Calculations on Sc4Hf3S12 (C2/m) with r²SCAN+rVV10 yield a mean atomic volume of 21.8 Å^3/atom.
Calculations on BiCuS (Pnma, orthorhombic) with revTPSS yield a mean atomic volume of 21.5 Å^3/atom.
Calculations on Ba2Sr4Hf3O10S2 (Cmce, orthorhombic) with r²SCAN yield a mean atomic volume of 17.2 Å^3/atom.
With r²SCAN, we obtain for CsHf2O3N (Imm2, orthorhombic) a mean atomic volume of 16.1 Å^3/atom.
With r²SCAN, we obtain for InTa4S8 (R3m, rhombohedral) a mean atomic volume of 20.1 Å^3/atom.
Calculations on K4Sn3GeO6 (R3) with r²SCAN+rVV10 yield a mean atomic volume of 19.7 Å^3/atom.
Calculations on WRe2N (P-6m2) with r²SCAN yield a mean atomic volume of 12.6 Å^3/atom.
Calculations on YPtSn (F-43m, cubic) with PBEsol yield a mean atomic volume of 23.6 Å^3/atom.